First-principles data

r2SCAN run on BaZnOS (P63mc) finished: bulk elastic modulus = 61 GPa